Simulation summary

DFT (r2SCAN) gives TiGe2NbO6 (P1) a formation energy of -2.26 eV/atom.
r2SCAN+rVV10 gives Be2V2O7 (P-1) a formation energy of -2.62 eV/atom.
r2SCAN+rVV10 predicts that CuAl5Te4S4 (P1) has a formation energy of -0.77 eV/atom.
r2SCANh predicts that Ga31BiAs8P24 (R3m) has a formation energy of -0.48 eV/atom.
DFT (r2SCAN) predicts that BaSc19As13S7 (Pmmm) has a formation energy of -1.78 eV/atom.
DFT (r2SCAN) gives MgBe2P2 (P-3m1) a formation energy of -0.58 eV/atom.
r2SCAN+rVV10 gives Li2BaGeTe4 (I-42m) a formation energy of -1.02 eV/atom.
r2SCAN+rVV10 gives Sn2O2Br (I4/mmm) a formation energy of -1.26 eV/atom.
DFT (r2SCAN) predicts that Li25Zr12CN23 (Cm) has a formation energy of -1.22 eV/atom.
DFT (r2SCAN) predicts that HfPSe (P4/nmm) has a formation energy of -1.20 eV/atom.
hybrid DFT (HSE06) gives Tb7BiO12 (Pa-3) a formation energy of -3.35 eV/atom.
DFT (r2SCAN) gives LuIn3O6 (R3) a formation energy of -2.31 eV/atom.